First-principles data

MnHfF6 (Fm-3m), neutral Hf interstitial, 32-atom cell
functional: r2SCAN+rVV10
M_tot per cell: 24 Bohr magnetons
max. atomic spin moment m_s: 4.406 Bohr magnetons

Ca2Cu3O5 (Cmmm, No. 65)
functional: SevenNet-l3i5 (machine-learned potential)
mean atomic volume: 12.1 Å³ per atom

ZnS (P3m1, No. 156), Ti_Zn (site 3 of 8), 1 in 24
functional: r²SCAN
M_tot per cell: 2 Bohr magnetons
max. atomic spin moment m_s: 1.484 Bohr magnetons

HfNb4C3 (P6_3/mmc, No. 194), N_C (site 2 of 2), 5.56% N
functional: HSE06
electronic density of states near the Fermi level (within about 0.4 eV): 0.400 states/eV per atom

stannite Cu2ZnGeSe4, Sn_Se, 1 in 16
functional: r²SCAN
calculated gap between the highest occupied and lowest unoccupied levels: 0.000 eV

BaPd3Ga2 (P6/mmm, No. 191)
functional: PBEsol
electronic density of states near the Fermi level (within about 0.4 eV): 0.322 states/eV per atom

CoPd3Ni3 (R3m, No. 160), (11-20) slab, 5.2 Å film
functional: r²SCAN
surface energy: 1.87 J m-2

Ag4Sn3Se8 (R-3m, No. 166), neutral Se_Sn, 30-atom cell
functional: r²SCAN
electronic density of states near the Fermi level (within about 0.4 eV): 0.268 states/eV per atom

CoPtNi3Cu2Al7 (Amm2, No. 38)
functional: r²SCAN
remark: doubtful: it includes the strain energy of another functional's geometry
ΔH_mix relative to Co2Ni3Cu2Al7 (Amm2) and Pt2Ni3Cu2Al7 (Amm2): -1.055 meV/atom

Cu4O3 (I41/amd), P substituting for O (site 1 of 2), 1 in 12
functional: r2SCAN+D3(BJ)-ATM
energy of substitution: 3.46 eV

YRhBC (P4/nmm, No. 129), O_C, 1 in 8
functional: TM
remark: doubtful: it includes the strain energy of another functional's geometry
energy of substitution: -5.57 eV

Ti3GaC (Cmcm, No. 63)
functional: r2SCAN+D3(BJ)-ATM
mean atomic volume: 13.9 Å³ per atom